HSE06 gives monoclinic C4H5N3S (P21/c, monoclinic) a computed bandgap of 3.49 eV.